First-principles data

Crystal, Symmetry, Case, Method, Remark, Result
tetragonal SrTiO3, "I4/mcm, tetragonal", "point defect H(i), charge +1, C1 but nearly C2v symmetry, local vibrational mode: the highest of 2, mainly a stretch of O-H", RPBE at r2SCAN's lattice, the perfect host has unstable modes in r2SCAN, harmonic wavenumber 3484 cm-1
a-InZnO (In:Zn = 2:1), -, "In atom (neighbours O at 2.06, 2.10, 2.16 and 2.20 Å; H at 1.92 Å; nearest metal Zn at 2.93 Å; 1.92 Å from the defect) at an O vacancy holding one H (charge +1; as H on metal; the missing O was bonded to 3 In and 1 Zn; nearest metals In at 2.1 Å, Zn at 2.4 Å, In at 2.6 Å, In at 2.7 Å and In at 3.0 Å)", r²SCAN, "such values missed their lab check, which had only other elements; a learned potential made the glass; includes a lasting rearrangement of the glass", quadrupole coupling C_Q of ¹¹⁵In -179 MHz; field-gradient asymmetry η 0.79
bilayer of GaSe-type Ga2SSe (S-Ga-Ga-Se from the bottom) on SnS2 with its upper layer shifted 7/12 of the cell's long diagonal from AbC CbbC stacking, -, "A/B/C positions listed from the lowest plane, anions capitalized, commensurate cell from straining to a common lattice, AbC AccA is at 1/3", r2SCAN+rVV10, not checked against measurements, energy relative to AbC AccA stacking 10.58 meV per unit cell; interlayer spacing between the facing atomic planes 3.191 Å; electrostatic potential step (vacuum above minus below) 226.4 mV
the reaction Rh(hfac)(CO)2(g) + 1/4 CH3OH(g) → Rh(s) + Hhfac(g) + 9/4 CO(g), -, "Hhfac: hexafluoroacetylacetone (enol), hfac: hexafluoroacetylacetonate", r2SCAN+rVV10//rev-vdW-DF2, "this method missed its lab check, putting depositions too far uphill", electronic reaction energy 1.74 eV; reaction free energy with each gas at 1 bar (200 °C) 0.16 eV; reaction free energy with each gas at 1 bar (300 °C) -0.13 eV; reaction free energy with each gas at 1 bar (400 °C) -0.43 eV
amorphous InGaZnO_x (In/Ga/Zn molar ratio 2/3/1), -, "O atom (bonded to 3 In at 2.09 to 2.26 Å), quenched sample no. 5, free of defects", r²SCAN, such values missed their lab check; a learned potential made the glass, quadrupole coupling C_Q of ¹⁷O -2.82 MHz; field-gradient asymmetry η 0.17
shorted metal-ferroelectric-metal structure of Pca2_1 Hf0.5Zr0.5O2(001) with O-terminated IrO2(100) as top and bottom electrodes, -, "8 cation planes thick, ordered alloy, rutile IrO2 strained to fit the film, abrupt single-domain model, polarization counted from cubic fluorite, with 1 O added for each outermost cation at its top interface, polarized toward the top interface", r2SCAN+rVV10, "not checked against measurements; carriers spilled into the film in r2SCAN+rVV10, so barriers and fields reflect a pinned band edge, not the interface; the reference film became distorted at an interface", shift of the top interface's electron barrier from the stoichiometric interface's 3.29 eV
transition state in the aqueous cleavage of the Ge-H bond of GeH(SiH3)2-H (a cluster model of SiGe) by HF with H3O⁺, -, "3 further explicit waters, etchant at 1 mol/L, its parts already together, direct path with no adduct; at this point: Ge-F forms, Ge-H breaks and 3 H transfers", B3LYP-D4/C-PCM, -, Ge-H distance (bond to the leaving group) 1.783 Å; magnitude of the imaginary frequency 705 cm-1; Ge-F distance (forming bond) 2.210 Å; angle between the forming bond and the bond to the leaving group 177 degrees
gas-phase reaction LaCp2(vinyl) → LaCp2 + vinyl, -, -, a collision-limit estimate on r2SCAN-D4//PBE0-D3(BJ), not checked against measurements, log10 of an upper bound on the high-pressure rate constant in s⁻¹ (200 °C) -14.0; log10 of an upper bound on the high-pressure rate constant in s⁻¹ (300 °C) -8.2; log10 of an upper bound on the high-pressure rate constant in s⁻¹ (400 °C) -4.1